Simulation summary

Calculations on the reaction O-SiHCl2* + H2O2 → O-SiCl2(OH)* + H2O (oxidant's insertion; following O-H* + SiHCl3 → O-SiHCl2* + HCl; the grafted Si is bonded to one O of the surface) on (101) surface of α-cristobalite SiO₂ with 4.9 Q³ silanols per nm² (1.63 nm² cell) with transition-state theory on HSE06-D3(BJ)//r2SCAN+rVV10 (remark: not checked against measurements; a lower path may exist) yield a log10(k/s⁻¹) from the adsorbed state at 300 °C of 1.1 and a log10(k/s⁻¹) from the adsorbed state at 400 °C of 2.7.
With hybrid DFT (HSE06), we obtain for a near-interface Si vacancy at nitrided SiO₂ on the polar faces of 4H-SiC (3.2 Å into the 4H-SiC from interface 1, the Si face, (0001), of 4H-SiC against nitrided SiO2, at a site bonded to 4 C) (remark: one site in one model; a metastable level; the defect moves or rebonds away from this site; its rebonding leaves an atom further out short of a bond; this method missed its lab check) an Et − Ev (+1/-1), 4H-SiC of 2.01 eV.
With transition-state theory on PBEsol with r2SCAN+rVV10's prefactor, we obtain for a single Ni adatom at a close-packed step on vicinal Cu(100) (remark: the same calculation in r2SCAN+rVV10 missed its lab check on barriers) an edge-diffusion jump rate per path along the base of the step at 25 °C of 28000 s⁻¹, an edge-diffusion jump rate per path along the base of the step at 100 °C of 1.3e+06 s⁻¹, an edge-diffusion jump rate per path along the base of the step at 250 °C of 1e+08 s⁻¹ and an edge-diffusion jump rate per path along the base of the step at 400 °C of 1.1e+09 s⁻¹.
Calculations on an ordered monolayer of the phosphonic acid C6H7O3P (R-PO(OH)2 → RPO3H* + ½ H2, R = phenyl) on clean Al(111) (4.84 molecules per nm², 2 per cell) with optB88-vdW on rev-vdW-DF2 geometries (remark: not checked against measurements; a thicker slab binds a little more weakly) yield a ΔE_rxn per molecule (vs uncoated surface + gas, negative if favourable) of -3.09 eV.
With LAK on r2SCAN geometries, we obtain for a Ga atom (bonded to 5 O; 2.86 Å from the defect) at an O vacancy holding one H (charge +1; as H on metal; the missing O was bonded to 3 Ga; nearest metals Ga at 1.9 Å, Ga at 1.9 Å, Ga at 2.6 Å, In at 3.2 Å and Ga at 3.3 Å) in amorphous InGaO_x (In/Ga = 1/2) (remark: such values missed their lab check; a learned potential made the glass) a ⁷¹Ga quadrupolar coupling constant C_Q of 16.1 MHz.
Calculations on the (C_O–Zr_Hf) defect complex in baddeleyite-type hafnium dioxide (charge +3, spin 1/2, on the O site with 3 Hf at a mean 2.08 Å, about C1 symmetry, nucleus: Hf with 7 O at 2.07 to 2.20 Å, 2.91 Å from the atom with the most spin) with hybrid DFT (HSE06) (remark: the isotropic part lacks core polarization) yield a smallest-magnitude principal value of the ¹⁷⁷Hf hyperfine tensor of 13.1 MHz, an intermediate-magnitude principal value of the ¹⁷⁷Hf hyperfine tensor of 13.2 MHz and a largest-magnitude principal value of the ¹⁷⁷Hf hyperfine tensor of 18.4 MHz.
With ωB97M-V/SMD//B3LYP-D4, we obtain for the aqueous cleavage of the Si-Ge bond of SiH(OH)2-GeH3 (a cluster model of SiGe) by F⁻ with NH4⁺ (3 further explicit waters, etchant at 1 mol/L, its parts already together, associative path) (remark: this method missed its lab check) a Gibbs free energy of the reactant complex relative to the separated reactants at 25 °C of 12.0 kJ/mol, a Gibbs free energy of the first transition state (Si-F bond formation) relative to the separated reactants at 25 °C of 31.4 kJ/mol, a ΔG(INT1, adduct) at 25 °C relative to separated reactants of 24.3 kJ/mol, a G_rel(TS2) at 25 °C (Si–Ge bond rupture, isolated reactants = 0) of 28.8 kJ/mol, a Gibbs free energy of the second intermediate (bond cleaved, new group on the central atom) relative to the separated reactants at 25 °C of 5.1 kJ/mol and a free energy of the third activated complex (H transfer) relative to the sum of the individual reactant free energies at 25 °C of 15.9 kJ/mol.
With DFT (r2SCAN), we obtain for an O atom (neighbours In at 2.08 Å (which has 5 O), In at 2.22 Å (5 O), In at 2.25 Å (5 O), In at 2.36 Å (6 O)) in amorphous In-Ga-Zn oxide (In:Ga:Zn = 10:1:1) (defect-free, quenched sample 5) (remark: not checked against measurements; a learned potential made the glass) an O 1s XPS binding energy shift (initial-state approximation) referenced to the mean of all O sites in the defect-free film of 0.32 eV.
With DFT (PBEsol), we obtain for polar orthorhombic (Pca21) Hf₀.₅Zr₀.₅O₂ with Y on 6.25% of the cation sites and Ta on 6.25% of the cation sites ((001) film at +2% biaxial strain, one quasi-random Hf14Zr14Y2Ta2O64 cell, uniform polarization reversal with the polar and spacer layers swapping roles) (remark: not checked against measurements) a barrier height for polarization switching of 11.5 meV per formula unit, an energy difference between the reversed and initial states at fixed dopant positions of -2.5 meV per formula unit and a ferroelectric polarization Ps along c, half of the total reversal 2P_s of 45.9 μC/cm².
Calculations on the etch step (*N)3SiF + HF(g) + NH3(g) → (*N)2SiF2 + *NH + NH3(g) (HF breaking the Si-N back bond, with NH3 as the proton's relay) on β-Si₃N₄(101̄0) with a mixed termination of 4.5 NH₂ nm⁻² and 4.5 NH nm⁻² (1.32 nm² cell) with RPBE//r2SCAN+rVV10 (remark: not checked against measurements; a better way to the gas may need less) yield a desorption energy of the gas-phase product of 0.06 eV.
Calculations on MgZnO2 (Pmc21) with Ga on 12.5% of the Mg sites (2.6×10²¹ cm⁻³) (ordered alloy, periodic array of neutral dopants, at the undoped r2SCAN lattice, no spin-orbit coupling) with DFT (r2SCAN) (remark: not checked against measurements) yield a carrier group velocity at the Fermi surface divided by that of the pristine host band, corrected for the array's zone folding of 0.99, an unfolded spectral weight at the Fermi wave vector kF of 92 %, a Ga band character at EF of 7.1 % and a replaced-atom character of the undoped band at the Fermi surface of 1.0 %.
With PBEsol on r2SCAN geometries, we obtain for an Y atom inserted into amorphous Cu₅₀Ta₅₀ (relaxed from the largest voids, mean over sites) (remark: not checked against measurements; a learned potential made the glass) a formation energy in the Y-rich limit (bulk Y reference) of 0.81 eV.
Calculations on the reaction Nb-O + NH3 → Nb-NH2 + H-O of one molecule with one Nb-O bond in Nb₂O₅ in the amorphous state (at one 2.01 Å bond picked as typical, with the attacked Nb bonded to 5 O, and the leaving O to 3 Nb at angles of 105° and 124° to the bond) with PBE0-D3(BJ) on r2SCAN+rVV10 geometries (remark: not checked against measurements; a learned potential made the glass; other bonds change too; the search is unsure in glasses with a metal) yield an E(pre-reaction complex) − E(empty glass) − E(free molecule) of -0.09 eV.
Calculations on the protonolysis channel of the gas-phase Rh(CH₂CHCH₂)(CO)₂ + CH₃C(O)OH reaction leading to Rh(CH₃C(O)O)(CO)₂ + CH₃CHCH₂ with ωB97X-D3(BJ) yield an internuclear separation of the reacting Rh–C bond in the first reactant of 2.17 Å, a Mayer's bond order for the reacting rhodium-carbon bond in the first-listed reactant of 1.51, a Hirshfeld partial charge on the Rh atom of the first reactant of 0.16 e, a R_H–O (reacting bond in reactant 2) of 0.97 Å and a BO_Mayer(H–O) of the reacting bond in reactant 2 of 0.95.
Calculations on an individual tantalum atom on otherwise adsorbate-free germanium (100) with rows of buckled dimers forming a p(2×2) structure with r2SCAN+rVV10 (remark: it lies within the top layers, so is no ordinary adatom; may depend on the cell and k-mesh) yield a d_min(adatom–Ge) at the lowest-energy adsorption site of 2.52 Å, a perpendicular height over the clean surface's highest atom, in the most favorable site of -0.33 Å, a QTAIM (Bader) charge at the minimum-energy site of 1.08 e and an absolute value of the Hirshfeld-projected spin moment on the adatom, most stable site of 0.00 Bohr magnetons.
Calculations on PtAl2 [Fm-3m] (fluorite-type structure, under a constant hydrostatic pressure of 4 GPa, in tension along [100], other stresses relaxed, stress and strain counted from the hydrostatic state) with DFT (r2SCAN) yield a volume change at 1% tensile strain of 0.2 %, a volume change at 2.5% tensile strain of 0.5 %, a volume change at 5% tensile strain of 1.0 % and a volume change at 7.5% tensile strain of 1.4 %.
Calculations on Sc adatom on a free-standing 1T-ZrS₂ monolayer with a nearest-neighbour S divacancy across the layer, one vacancy in the top and one in the bottom face with r2SCAN+rVV10 (remark: this method missed its lab check; includes a lasting relaxation of the sheet; the empty opening is metastable; a lower state that displaces an atom of the sheet isn't counted) yield an adsorption energy at the most stable site, relative to the isolated atom (positive = bound) of 4.71 eV, a lowest-energy-site energy with respect to bulk scandium of -0.52 eV and a relative energy of the deepest site (zero: adatom on pristine sheet) of 0.11 eV.
Calculations on the aqueous conversion of [Ce(C4H5O6)(H2O)6]²⁺ (square antiprismatic, doublet, ligand bound by 1 alcohol OH and 1 carboxyl O, protonated at alcohol O, carboxyl O and coordinated alcohol O) to [Ce(C4H5O6)(H2O)6]²⁺ (capped square antiprismatic, doublet, ligand bound by 2 alcohol OH and 1 carboxyl O, protonated at carboxyl O and coordinated alcohol O ×2) (ligand, in any protonation state: L-tartrate) with r2SCAN-D4/SMD//B3LYP-D4 with no outer waters (remark: not checked against measurements; Ce's f orbital was held fixed, which can move it by several kJ/mol) yield a ΔG° at 25 °C of 3.7 kJ/mol.
With LAK on r2SCAN geometries, we obtain for an In atom (neighbours O at 2.09, 2.17, 2.19, 2.34, 2.36 and 2.40 Å; nearest metal Ga at 3.00 Å; 5.04 Å from the defect) at an O vacancy holding one H (charge 0; as H on metal; the missing O was bonded to 2 In and 1 Zn; nearest metals In at 2.1 Å, Zn at 2.2 Å, In at 2.4 Å, Ga at 3.1 Å and Ga at 3.8 Å) in amorphous InGaZnO₄ with a low mass density of 4.75 g cm⁻³ (remark: not checked against measurements; a learned potential made the glass; it may ionize in a larger cell; the isotropic part lacks core polarization; this form is never the stable one in HSE06) a ¹¹⁵In isotropic hyperfine coupling constant of 326 MHz, a smallest-magnitude eigenvalue of the In-115 hyperfine matrix of 319 MHz, a principal ¹¹⁵In hyperfine coupling constant of intermediate magnitude of 320 MHz and a largest-magnitude principal value of the ¹¹⁵In hyperfine tensor of 339 MHz.
Calculations on a Ga atom (bonded to 4 O at 1.82 to 1.89 Å) in amorphous Ga2O3 (defect-free, quenched sample 6) with DFT (r2SCAN) (remark: such values missed their lab check; a learned potential made the glass) yield a ⁷¹Ga quadrupolar coupling constant C_Q of 14.6 MHz and an asymmetry parameter of the nuclear quadrupole interaction of 0.60.
With DFT (r2SCAN), we obtain for an O atom (bonded to 3 In and 1 Zn; 3.64 Å from the defect) at interstitial H (charge +1; as a hydroxyl; nearest metals Zn at 2.3 Å, In at 2.4 Å, In at 2.4 Å, In at 2.6 Å and In at 3.7 Å) in amorphous InZnO_x (In/Zn = 5/1) (remark: such values missed their lab check; a learned potential made the glass) a C_Q (e²qQ/h) of ¹⁷O of 2.75 MHz and an asymmetry parameter of the nuclear quadrupole interaction of 0.71.
With transition-state theory on RPBE with r2SCAN+rVV10's prefactor, we obtain for a single Ni adatom at a triangular-microfacet step edge (B step) on the (111) face of Ir (remark: the same calculation in r2SCAN+rVV10 missed its lab check on barriers; the prefactor is assumed, and may be tenfold off) a rate constant k(25 °C) per path for descent of the step by the exchange mechanism of 0.0011 s⁻¹, a rate constant k(100 °C) per path for descent of the step by the exchange mechanism of 1.3 s⁻¹, a rate constant k(250 °C) per path for descent of the step by the exchange mechanism of 4600 s⁻¹ and a rate constant k(400 °C) per path for descent of the step by the exchange mechanism of 420000 s⁻¹.
With r2SCAN+rVV10//rev-vdW-DF2, we obtain for a layer of adsorbed OH on Al-terminated D0₂₃-ZrAl₃(110) (1.47 nm² cell) (remark: not checked against measurements; lies above a mixture of thinner and denser layers in rev-vdW-DF2) an average formation energy per adsorbed species at 4.1 per square nanometre, relative to H₂O and H₂ in the gas phase of -1.63 eV.
With hybrid DFT (HSE06), we obtain for F on O's site in amorphous In-Ga-Zn oxide (In:Ga:Zn = 1:1:4) (at an O site originally bonded to Zn at 1.99 Å, Zn at 2.03 Å, Zn at 2.04 Å, Zn at 2.09 Å) (remark: a learned potential made the glass; not checked against measurements; one site in one model) a Fermi level, counted upwards from the conduction band minimum, at which the ion takes two electrons and parts into a neutral O vacancy and a distant ion (charge +1) of 0.81 eV.
With HISS, we obtain for a regular As-As bond near the Al₂O₃/As-terminated In₀.₅Ga₀.₅As(001) interface (1.2 Å into the In0.5Ga0.5As from interface 2, the lower As-terminated (001) face of In0.5Ga0.5As against Al2O3) (remark: one site in one model; shallow levels aren't counted; a lower state of another sort isn't counted) a stable charge state q for EF anywhere in the In₀.₅Ga₀.₅As band gap of 0.00 e.
With LAK on r2SCAN geometries, we obtain for a Ga atom (neighbours O at 1.83, 1.84, 1.91, 1.92 and 2.32 Å; nearest metal Zn at 3.08 Å; 4.8 Å from the defect) at an O vacancy holding one H (charge 0; as H on metal; the missing O was bonded to 2 Ga and 2 Zn; nearest metals Zn at 1.9 Å, Ga at 2.0 Å, Zn at 2.4 Å, Ga at 2.4 Å and Zn at 3.4 Å) in amorphous GaZnO_x (Ga/Zn = 2/1) (remark: not checked against measurements; a learned potential made the glass; it may ionize in a larger cell; the isotropic part lacks core polarization; this form is never the stable one in HSE06) an a_iso for ⁶⁹Ga of 125 MHz, a smallest-magnitude principal value of the ⁶⁹Ga hyperfine tensor of 121 MHz, a ⁶⁹Ga hyperfine principal value (intermediate in magnitude) of 121 MHz and a principal ⁶⁹Ga hyperfine coupling constant of largest magnitude of 132 MHz.
Calculations on c-Si (Fd-3m) at a substitutional S doping level of 3.9×10²⁰ cm⁻³ (atomic fraction 0.781%) (periodic array of neutral dopants, at the undoped r2SCAN lattice, no spin-orbit coupling) with DFT (r2SCAN) (remark: not checked against measurements; its carriers are neither clearly free nor bound; the conduction band edge is ill-defined) yield an energy of the lowest split conduction-band-edge level in the doped crystal relative to the undoped edge of -0.175 eV, a spectral weight (split conduction band edge, lowest level) of 52 %, an energy shift on doping of the second-lowest component of the split conduction band minimum of 0.054 eV, an unfolding weight of the second CBM sublevel in order of increasing energy of 25 %, a doping-induced shift of the third-lowest CBM sublevel of 0.220 eV and a spectral weight of the third-lowest level of the split bottom of the conduction band of 21 %.
Calculations on an O atom (bonded to 1 Ga and 2 Zn; 2.68 Å from the defect) at interstitial H (charge -1; as H on metal; nearest metals Zn at 1.7 Å, Zn at 1.8 Å, Ga at 3.0 Å, Ga at 3.1 Å and Ga at 3.1 Å) in amorphous GaZnO_x (Ga/Zn = 1/1) with DFT (r2SCAN) (remark: not checked against measurements; a learned potential made the glass; usually not the lowest form at this charge; without the cell's charged background, about 0.2 eV higher per unit of positive charge; with the core hole its sign may differ) yield an O 1s XPS binding energy shift (initial-state approximation) referenced to the mean of all O sites in the defect-free film of -0.71 eV and a ΔEB(O 1s, initial state) with respect to the same site in the defect-free cell of -0.37 eV.
Calculations on a single Re adatom at a B step (with a triangular microfacet) of Re(0001) with DFT (PBEsol) (remark: the same calculation in r2SCAN+rVV10 missed its lab check on barriers) yield a diffusion barrier for hops on the terrace above the step of 0.528 eV, an Ea for hopping along the step foot of 0.597 eV, an activation energy for hopping down over the step edge, starting at the upper edge of 1.468 eV, an Ehrlich–Schwoebel barrier for hopping (step-descent saddle energy minus terrace saddle energy) of 0.992 eV, a step-edge exchange barrier for downward transport, referenced to the adatom at the upper edge of 0.762 eV and an ES barrier for descent by exchange, E_saddle(step) − E_saddle(terrace) of 0.286 eV.
With rev-vdW-DF2, we obtain for RhCl(PF₃)₂* → Rh(PF₃)₂* + Cl* on Rh(211) already carrying 11.2 × 10¹⁴ B adatoms/cm² (1.78 nm² cell) (remark: this method missed its lab check on clean surfaces' barriers; the surface itself rearranges; a bond is so stretched that an adsorbate may be little more than its pieces; it may split as it lands; only an estimate, as no saddle converged) an activation barrier relative to the adsorbed reactant of 0.23 eV.
Calculations on a surface Zn atom (bonded to 2 F and 2 O, and to Cl of the adsorbate; 1.3 Å below the adsorbate-free surface's top heavy atom) beside reacted TiCl4 (split into Cl3Ti (on F, O and Zn) and Cl (on Zn)) on fluorinated ZnO(101̄0) (wurtzite) with F at 11.9 per nm² (coverage 0.75 per nm²) with r2SCAN ΔSCF on r2SCAN+rVV10 geometries (remark: its lab check passed, but had no case like this; the surface is metastable, as it has a lower form; other products may be lower) yield a ΔEB(Zn 2p3/2) relative to the substrate line of 0.67 eV, an initial-state part of BE(Zn 2p3/2) − BE(substrate Zn 2p3/2) of 0.09 eV and a screening component of the substrate-referenced zinc 2p3/2 binding-energy shift of 0.58 eV.
Calculations on the elementary step HCOOH* → CHOH* + O* over Mo(321) in the presence of 1.2 adsorbed PhEt molecules per nm² (1.67 nm² cell, PhEt: ethylbenzene) with harmonic transition-state theory on optB88-vdW//rev-vdW-DF2 (remark: the same calculation in rev-vdW-DF2 missed its lab check on clean surfaces' barriers; any barrier to entering the layer is left out) yield a log10(reaction probability per collision from the gas) at 300 °C, site blocking by the layer ignored of 0.0.